DFT results

CH$_3$O on CO/Ir(111) at a precoverage of 3.9 CO/nm² (1.03 nm² cell) was studied in r2SCAN+rVV10//rev-vdW-DF2 (remark: the same calculation in rev-vdW-DF2 missed its lab check on clean surfaces), where its reaction energy to form it from the gases CH$_4$, H$_2$O and H$_2$ equals 1.23 eV and its weakening of adsorption relative to the clean surface (positive if weaker) equals 0.14 eV.
an O vacancy near the interface in Hf$_{0.5}$Zr$_{0.5}$O$_2$/SiO$_2$/Si(001) (2.2 Å into the amorphous SiO2 from interface 4, the lower (001) face of Si against SiO2, at a site bonded to 2 Si, Fermi level at the VBM of Si, against O2 molecules) was studied in HISS (remark: one site in one model; a nearby site is lower; a lower state of another sort isn't counted; not checked against measurements), where its E$_f$ (q = +2) equals 6.22 eV.
Within RPBE//rev-vdW-DF2, NH$_2$ on N(CH$_3$)$_2$/Mo(321) at a precoverage of 3.6 N(CH$_3$)$_2$/nm² (1.11 nm² cell) (remark: the same calculation in rev-vdW-DF2 missed its lab check on clean surfaces) is found to have a formation energy referenced to gas-phase NH$_3$ and H$_2$ of -0.47 eV and a weakening of adsorption relative to the clean surface (positive if weaker) of 0.85 eV.
O on N's site near the interface of SiO2 on Si3N4 (0.4 Å into the amorphous Si3N4 from interface 2, at a site bonded to 3 Si, Fermi level at the VBM of amorphous Si3N4, against O2 molecules and N2 molecules) was studied in HSE06 (remark: one site in one model; not checked against measurements), where its E$_f$ (q = +1) equals -3.71 eV.
Within r2SCAN, Cl at an interstitial site in amorphous InGaZnO$_4$ formed by cooling at 3 K/ps (at a site where it rests at charge -1 as a chloride ion, with Cl bonded to Zn at 2.47 Å, Zn at 2.59 Å, Zn at 2.83 Å, Fermi level at the conduction band minimum, against ½Cl2) (remark: a learned potential made the glass; not checked against measurements; one site in one model; includes a lasting rearrangement of the glass) is found to have an E$_f$ (q = -1) of -0.90 eV.
SiF$_2$I on the Mo/Si-terminated (110) surface of tetragonal MoSi$_2$ was studied in r2SCAN+rVV10//rev-vdW-DF2 (remark: the same calculation in rev-vdW-DF2 missed its lab check), where its energy of formation from HF(g), SiH$_4$(g), HI(g) and H$_2$(g) equals -5.28 eV.
interstitial C near the polar-face SiO$_2$/4H-SiC interfaces, model 3 (4.9 Å into the amorphous SiO2 from interface 1, the Si face, (0001), of 4H-SiC against SiO2, bonded to 1 O + 1 Si at charge +2, bonded to 1 O + 2 Si at charge -1, Fermi level at the VBM of 4H-SiC, against graphite) was studied in r2SCAN (remark: one site in one model; includes a wider rearrangement of the stack; the defect moves or rebonds away from this site; not converged with the cell's size; its depth differs with its charge; not checked against measurements), where its E$_f$ (q = +2) equals 4.82 eV.
RhCl2 adsorbed on Rh(100) was studied in r2SCAN+rVV10//rev-vdW-DF2 (remark: the same calculation in rev-vdW-DF2 missed its lab check), where its energy of formation from Rh(s), HCl(g) and H$_2$(g) equals -2.29 eV.
interstitial H in amorphous In-Ga-Zn oxide (In:Ga:Zn = 4:1:1) (mean over 3 sites with 2 In around the hydroxyl's O, Fermi level at the conduction band minimum, against ½H2) was studied in HSE06 (remark: a learned potential made the glass; not checked against measurements), where its E$_f$ (q = +1) equals -1.32 eV.
NH$_2$ adsorbed on Ti$_5$Si$_3$(0001) exposing both Si and Ti atoms was studied in r2SCAN+rVV10//rev-vdW-DF2 (remark: the same calculation in rev-vdW-DF2 missed its lab check; run without spin, with rev-vdW-DF2's change with spin added; the program warned about an electronic state), where its formation energy referenced to gas-phase NH$_3$ and H$_2$ equals -1.66 eV.
nitrogen vacancy (V_N) in the vicinity of the Si$_3$N$_4$/Si(111) interface (5.4 Å into the amorphous Si3N4 from interface 1, at a site bonded to 3 Si, Fermi level at the VBM of Si, against N2 molecules) was studied in HSE06 (remark: one site in one model; the defect moves or rebonds away from this site; not checked against measurements), where its E$_f$ (q = -1) equals 3.88 eV.
S on O's site near the interface of amorphous HfO2 on monolayer MoS2 (1.4 Å into the amorphous HfO2 from interface 2, at a site bonded to 3 Hf, Fermi level at the VBM of monolayer MoS2, against orthorhombic S8 and O2 molecules) was studied in r2SCAN+rVV10 (remark: one site in one model; includes a wider rearrangement of the stack; its depth differs with its charge; not checked against measurements), where its E$_f$ (q = +4) equals -0.81 eV.
Within rev-vdW-DF2, CH$_2$CH$_2$I on Ru(0001) in the presence of preadsorbed acac (2.5 ligands/nm²) (1.59 nm² cell, acac: acetylacetonate) (remark: this method missed its lab check on clean surfaces; an adsorbed state may be short-lived) is found to have a reaction energy to form it from the gases CH$_4$, HI and H$_2$ of 1.35 eV.
Within DD-PBE0, substitutional F on the O site in amorphous In-Ga-O (In:Ga = 2:1) (at an O site originally bonded to In at 2.12 Å, In at 2.15 Å, In at 2.24 Å, In at 2.26 Å, Fermi level at the conduction band minimum, against ½F2 and ½O2) (remark: a learned potential made the glass; not checked against measurements; one site in one model; it settled at another place or with other bonds; includes a lasting rearrangement of the glass) is found to have an E$_f$ (q = +1) of -1.32 eV.
Within r2SCAN+rVV10//rev-vdW-DF2, SiH$_3$ on the Si-terminated (111) surface of NiSi$_2$ precovered with 7.8 Cl/nm² (1.15 nm² cell) (remark: the same calculation in rev-vdW-DF2 missed its lab check on clean surfaces; the surface itself rearranges; the layer rearranges into a higher form than its reference, and a lower one may exist) is found to have a formation energy referenced to gas-phase SiH$_4$ and H$_2$ of 0.77 eV and a weakening of adsorption relative to the clean surface (positive if weaker) of 1.52 eV.
near-interfacial V_O in an amorphous HfO$_2$/Al$_2$O$_3$ bilayer, both layers amorphous (1.9 Å into the amorphous HfO2 from interface 1, at a site bonded to 3 Hf, Fermi level at the VBM of amorphous HfO2, against O2 molecules) was studied in HSE06 (remark: one site in one model; the defect moves or rebonds away from this site; a lower structure may be missing; not checked against measurements), where its E$_f$ (q = +2) equals -3.01 eV.
Within HISS, a single O vacancy near where noncrystalline Al$_2$O$_3$ meets the (11$\bar{2}$0) face of ZnO (3.1 Å into the amorphous Al2O3 from interface 1, at a site bonded to 4 Al, Fermi level at the VBM of ZnO, against O2 molecules) (remark: one site in one model; a lower structure may be missing; not checked against measurements) is found to have an E$_f$ (q = +2) of -2.82 eV.
interstitial H near the interface of orthorhombic HfO2(100) on amorphous SiO2 (1.8 Å into the amorphous SiO2 from interface 1, bonded to 1 O at charge +1, bonded to 1 Si at charge -1, Fermi level at the VBM of orthorhombic HfO2, against H2 molecules) was studied in r2SCAN (remark: one site in one model; the H stays a proton, with its electrons on the stack's own atoms; not checked against measurements), where its E$_f$ (q = 0) equals 1.77 eV.
SiOC(CH3)(CHC(CH3)(O)) adsorbed on Sc/Si-terminated ScSi(010) (axes c < a < b) was studied in r2SCAN+rVV10//rev-vdW-DF2 (remark: the same calculation in rev-vdW-DF2 missed its lab check), where its energy of formation from CH$_4$(g), H$_2$O(g), SiH$_4$(g) and H$_2$(g) equals 3.10 eV.
Within HSE06 (relaxed in HSE06), a-Ga-Zn-O (Ga:Zn = 5:1) containing an O_i defect (at a site where it rests at charge 0 as a peroxide ion, with O bonded to Ga at 1.90 Å, Ga at 2.23 Å, Zn at 2.36 Å, and O bonded to Ga at 1.96 Å, Ga at 2.08 Å, Fermi level at the conduction band minimum, against ½O2) (remark: a learned potential made the glass; not checked against measurements, and a related check on crystals missed; one site in one model; a lower form exists) is found to have an E$_f$ (q = -2) of -2.43 eV.
Within HISS, oxygen vacancy (V_O) in the vicinity of the HfO$_2$/Ge(001) interface (1.2 Å into the amorphous HfO2 from interface 1, the upper (001) face of Ge against HfO2, at a site bonded to 1 Ge + 1 Hf, Fermi level at the VBM of Ge, against O2 molecules) (remark: one site in one model; not converged with the cell's size; not checked against measurements) is found to have an E$_f$ (q = +1) of 2.45 eV.
Within r2SCAN, oxygen interstitial close to the amorphous ZrO$_2$/amorphous Al$_2$O$_3$ interface (2.6 Å into the amorphous Al2O3 from interface 2, bonded to 2 Al + 1 O at charge +2, bonded to 3 Al at charge -2, Fermi level at the VBM of amorphous ZrO2, against O2 molecules) (remark: one site in one model; not checked against measurements) is found to have an E$_f$ (q = +1) of 0.86 eV and an E$_f$ (q = 0) of 1.05 eV.
Ga-for-Si substitution near the interface of a-SiO$_2$ capping a-InGaZnO$_4$ (model 2) (5.7 Å into the amorphous SiO2 from interface 1, at a site bonded to 4 O, Fermi level at the VBM of amorphous InGaZnO4, against α-Ga and Si) was studied in r2SCAN (remark: one site in one model; not checked against measurements), where its E$_f$ (q = -1) equals 5.37 eV.
Within r2SCAN, interstitial O near the interface of amorphous Al2O3 on amorphous InGa3Zn2O8 (1.9 Å into the amorphous InGa3Zn2O8 from interface 1, bonded to 2 Ga + 1 Zn at charge +1, bonded to 1 Ga + 1 In + 1 Zn at charge -2, Fermi level at the VBM of amorphous InGa3Zn2O8, against O2 molecules) (remark: one site in one model; the defect moves or rebonds away from this site; not checked against measurements) is found to have an E$_f$ (q = +1) of 0.15 eV and an E$_f$ (q = 0) of 0.81 eV.
near-interfacial V_O in an amorphous Y$_2$O$_3$/SiO$_2$ bilayer, both layers amorphous (3.0 Å into the amorphous SiO2 from interface 1, at a site bonded to 2 Si, Fermi level at the VBM of amorphous Y2O3, against O2 molecules) was studied in r2SCAN (remark: one site in one model; not checked against measurements), where its E$_f$ (q = +1) equals 4.95 eV and its E$_f$ (q = 0) equals 4.90 eV.
Within HSE06, interstitial F in amorphous Ga-Zn oxide (Ga:Zn = 1:2) (mean over sites, Fermi level at the conduction band minimum, against ½F2) (remark: a learned potential made the glass; not checked against measurements) is found to have an E$_f$ (q = -1) of -3.58 eV.
Within optB88-vdW//rev-vdW-DF2, CH3CH(CH3)NCH adsorbed on Al-terminated NiAl(100) (remark: the same calculation in rev-vdW-DF2 missed its lab check) is found to have a reaction energy to form it from the gases CH$_4$, NH$_3$ and H$_2$ of 1.43 eV.
a near-interface H interstitial at HfO$_2$ on GaAs(110) (0.2 Å into the GaAs from interface 2, the lower (110) face of GaAs against HfO2, bonded to 1 O at charge +1, bonded to 2 Hf at charge -1, Fermi level at the VBM of GaAs, against H2 molecules) was studied in HSE06 (remark: one site in one model; its depth differs with its charge; not checked against measurements), where its E$_f$ (q = -1) equals 1.32 eV.
Within RPBE//rev-vdW-DF2, Ni(111) with adsorbed cyclo-CH(CH$_3$)CH$_2$N(CH$_3$)$_2$SiO (remark: the same calculation in rev-vdW-DF2 missed its lab check) is found to have a formation energy w.r.t. CH$_4$(g), NH$_3$(g), SiH$_4$(g), H$_2$O(g) and H$_2$(g) of 4.16 eV.
SiH$_2$Cl on the Si-terminated (10$\bar{1}$2) surface of NbSi$_2$ precovered with 9.1 Cl/nm² (1.53 nm² cell) was studied in RPBE//rev-vdW-DF2 (remark: the same calculation in rev-vdW-DF2 missed its lab check on clean surfaces; the surface itself rearranges; the layer rearranges into a higher form than its reference, and a lower one may exist; an adsorbed state may be short-lived; the layer has a lower arrangement that the search missed; the search may have missed a lower arrangement of the layer; may include a further rebuilding of the surface), where its reaction energy to form it from the gases SiH$_4$, HCl and H$_2$ equals 0.32 eV and its weakening of adsorption relative to the clean surface (positive if weaker) equals 1.35 eV.